revPBE+D3(BJ) gives CuAu-ordered InGaP$_{2}$ in P$\bar{4}$m2 a lowest Γ-point phonon frequency excluding acoustic modes (imaginary reported as negative) of 73.82 1/cm.
PBEsol gives ZrTi$_{2}$Si$_{2}$Ge in Cmmm (at 10 GPa) a mean atomic volume of 14.7 Å³/atom.
PBEsol gives Li2CuBi in Fm-3m an average DOS within approximately ±0.2 eV of the Fermi level of 0.324 states/eV per atom and an average Fermi velocity of 7.619 10⁵ m/s.
PBE gives In in R-3m an average DOS within approximately ±0.4 eV of the Fermi level of 0.455 states/eV per atom.